DFT results

At the r2SCAN+rVV10 level, the V_{O} (q = 0) defect in Sn(NO3)4 (P21/c, monoclinic) shows a total magnetic moment change ΔM upon vacancy formation of 0.00 μ_B. At the r2SCAN+rVV10 level, GaGe2Te (P-3m1) shows a shear modulus of 26 GPa and a Young modulus of 64 GPa. At the DFT (r2SCAN) level, MgMo6Se8 (magnesium molybdenum selenide) (P-1, triclinic) shows a density of 6.46 g/cm^3, a decomposition energy ΔEd (compound minus competing phases) of 17 meV/atom, a cohesive energy of 4.42 eV atom⁻¹ and a density of states at the Fermi level of 0.35 per eV per atom. According to DFT (r2SCAN), CoNi9 intermetallic (Cmcm, orthorhombic) has an E_form of 0.0 eV atom⁻¹. According to DFT (r2SCAN), Ir6CdSn2B3 (iridium cadmium tin boride) (P-62m, hexagonal) has a cell volume per atom of 15 Å³/atom. According to DFT (r2SCAN), interstitial He in Sc2TaGaC2 (P63/mmc) has a binding energy (BE) of one additional He atom of -1.17 eV, a relaxation volume Ω_rel of an interstitial helium atom of 4.6 Å³ and a Δμ_tot of the cell upon incorporation of a single He atom of 0.00 μ_B. According to r2SCAN+D4, CuAsO3 (R-3, rhombohedral) has a cell volume per atom of 10 Å³/atom. According to r2SCAN+rVV10, Rb13Ag2P5 (rubidium silver phosphide) (P63/mmc, hexagonal) has a lowest Γ-point optical vibrational wavenumber of -5 cm-1 and a frequency of the highest optical mode at q = 0 neglecting LO–TO splitting of 312 cm-1. According to DFT (r2SCAN), cubic double perovskite Ba2MgWO6 has an E_form of -3.0 eV atom⁻¹. At the r2SCAN, against HSE06's band edges level, the F_{i} defect in Bi4Ti3O12 (bismuth titanium oxide) (Pc, monoclinic) shows a defect donor level below the conduction band edge of 2.58 eV, an energy separation between the deepest defect level and the nearest band edge of 1.25 eV and a defect acceptor level above the valence band edge of 1.25 eV. According to DFT (r2SCAN), the (103) surface of UTaC2 (Pnma) has a work function Φ of 3.7 eV. According to DFT (r2SCAN), TiNbAl2 intermetallic (I4/mmm, tetragonal) has an rms Fermi velocity of 4.79 10⁵ m/s, an a-axis plasma frequency of 4.67 eV, an unscreened plasma frequency along b of 4.67 eV and a plasma frequency along the c axis of 4.98 eV. According to DFT-LDA, Hf2ZrSi2Se (Pmmn, orthorhombic) has a shear modulus of 72 GPa and a Young modulus of 183 GPa. According to r2SCAN+rVV10, against HSE06's band edges, the S_{Cl} defect in RbKPbSnBr2Cl4 (P21/m, monoclinic) has a depth of the impurity acceptor level above the top of the valence band of 1.46 eV. At the DFT (r2SCAN) level, a (112)-oriented surface of FeNi6Al intermetallic (P4/mmm, tetragonal) (remark: on (112), O next to Al, H to Al and Ni) shows a r2SCAN H2O(g) dissociative chemisorption barrier of 0.17 eV, an energy barrier for H2O dissociation from the molecularly adsorbed state (r²SCAN) of 0.63 eV and a r2SCAN saddle-point energy for H2O dissociation of 0.17 eV. At the DFT (r2SCAN) level, TaNi4Zn (F-43m) shows a density of 11.10 g/cm^3, a decomposition energy ΔEd (compound minus competing phases) of 101 meV/atom, a cohesive energy of 4.89 eV atom⁻¹ and a density of states at the Fermi level of 0.77 per eV per atom.